Relaxed structures from a DFT study of the aqueous oxidation of the Si-B bond of SiH2(OH)-BH3⁻ (a cluster model of boron-doped silicon) by H2O2 with F⁻; 3 further explicit waters, its parts already together, one-step oxidation

They can include metastable forms and fragments. Learned potentials proposed many of the starting structures.

The reactants' complex (1 B, 1 F, 14 H, 6 O and 1 Si atoms, charge -2, singlet), relaxed in B3LYP-D4 in a continuum of water:
23
pbc="F F F"
O 0.678 0.149 1.504
Si 0.124 -1.391 1.99
B -0.367 -2.649 0.521
O -0.956 2.122 0.912
O -2.167 1.42 0.558
F 0.733 0.792 -2.546
O 0.175 3.146 -1.47
O 2.318 0.129 -0.649
O -1.455 -0.094 -1.508
H 1.293 0.142 0.722
H -0.97 -1.016 2.95
H 1.201 -1.914 2.909
H -1.417 -2.298 -0.032
H -0.546 -3.766 1.025
H 0.555 -2.703 -0.302
H -0.337 1.379 1.199
H -1.902 0.897 -0.259
H -0.23 2.851 -0.627
H 0.406 2.296 -1.924
H 1.73 0.394 -1.421
H 2.981 0.831 -0.581
H -1.247 -0.929 -1.046
H -0.597 0.212 -1.925

The products' complex (1 B, 1 F, 14 H, 6 O and 1 Si atoms, charge -2, singlet), relaxed in B3LYP-D4 in a continuum of water:
23
pbc="F F F"
O 1.67 1.769 0.431
Si 1.605 0.848 -0.922
B -0.364 -0.458 -2.404
O -1.526 0.136 1.948
O 0.061 0.559 -1.363
F 0.935 0.749 2.617
O -0.743 -2.114 0.559
O -1.977 1.837 -0.226
O 1.582 -1.783 2.171
H 1.379 1.364 1.315
H 2.311 -0.446 -0.717
H 2.31 1.626 -1.975
H 0.287 -0.321 -3.456
H -0.167 -1.62 -1.988
H -1.573 -0.312 -2.636
H -0.615 0.409 2.239
H -1.225 1.388 -0.703
H -1.09 -1.302 1.008
H -0.565 -1.841 -0.363
H -2.772 1.596 -0.723
H -1.764 0.773 1.236
H 1.394 -0.833 2.382
H 0.847 -2.024 1.569
